First-principles data

Compound, Space group, Theory, Remark, Mixing enthalpy with respect to Pmm2 In6PSb5 and Pmm2 Al6PSb5 [meV atom⁻¹]
Al3In9P2Sb10, #8, HSE, doubtful: it includes the strain energy of another functional's geometry, 0.228